Simulation summary

With GGA-PBEsol, we obtain for I4Li2Mg [#74] an energy difference ΔE with respect to the Cmmm ordered configuration of 54.08 meV atom⁻¹ and an orientationally averaged effective hole mass (harmonic average) of 0.762 m_e.
With r²SCAN, we obtain for AsP2SbY4 [#74] (Imma atomic arrangement with 46% mixed pairs) an energy difference ΔE with respect to the Cmmm ordered configuration of -21.01 meV atom⁻¹.
Calculations on O4PtZn2 [#74] (Imma atomic arrangement with 46% mixed pairs) with SevenNet-0 (machine-learned potential) yield an energy difference ΔE with respect to the Cmmm ordered configuration of 138.6 meV atom⁻¹.
Calculations on ordered Mg0.25Cd0.75O [#65] (ordered Immm structure) with HSE yield an energy difference ΔE with respect to the Cmmm ordered configuration of 0.000 meV atom⁻¹.
Calculations on Ca2SiTe4 [#10] with MACE-MPA-0 (machine-learned potential) (remark: doubtful: it relaxed to a cell whose proportions differ from the given one's by over 8%) yield an energy difference ΔE with respect to the Cmmm ordered configuration of 125.6 meV atom⁻¹.
Calculations on CdPb2SnTe4 [#74] (Imma atomic arrangement with 46% mixed pairs) with BEEF-vdW (remark: doubtful: it includes the strain energy of another functional's geometry) yield an energy difference ΔE with respect to the Cmmm ordered configuration of -9.563 meV atom⁻¹.
Calculations on GaO4Ta [#71] with r²SCAN+D3(BJ) (remark: doubtful: it includes the strain energy of another functional's geometry) yield an energy difference ΔE with respect to the Cmmm ordered configuration of 31.36 meV atom⁻¹.
With MACE-MPA-0 (machine-learned potential), we obtain for Sc4GeTe3 [Cmmm] (P2/m order) an energy difference ΔE with respect to the Cmmm ordered configuration of 0.000 meV atom⁻¹.
Calculations on Pb4SSeTe2 [#74] (Imma atomic arrangement with 62% mixed pairs) with vdW-DF-cx (remark: doubtful: it includes the strain energy of another functional's geometry) yield an energy difference ΔE with respect to the Cmmm ordered configuration of -9.562 meV atom⁻¹.
With HSE12s, we obtain for Ba3CaSe2Te2 [#46] (remark: doubtful: it includes the strain energy of another functional's geometry) an energy difference ΔE with respect to the Cmmm ordered configuration of -38.34 meV atom⁻¹.
With vdW-DF3-opt2, we obtain for ordered Ba0.25Ca0.75S [#65] (ordered Imma structure) (remark: doubtful: it includes the strain energy of another functional's geometry) an energy difference ΔE with respect to the Cmmm ordered configuration of -0.014 meV atom⁻¹.
With MACE-MPA-0 (machine-learned potential), we obtain for ordered GaSb0.5As0.5 [#46] (remark: doubtful: a label or description may not fit the structure that was computed) an energy difference ΔE with respect to the Cmmm ordered configuration of 16.28 meV atom⁻¹.